Calculated properties

At the GGA-PBE level, In2Sr4PN (Amm2) shows a formation enthalpy of -0.57 eV atom⁻¹.

According to r²SCAN, Cu5Mo (R-3c) has a formation enthalpy of 0.31 eV atom⁻¹.

According to PET-OMat-S (machine-learned potential), Zr2NbTe6 (C2/m) has a formation enthalpy of -0.73 eV atom⁻¹.

According to WC, SiCO4 (P2) (remark: doubtful: it includes the strain energy of another functional's geometry) has a formation enthalpy of -1.80 eV atom⁻¹.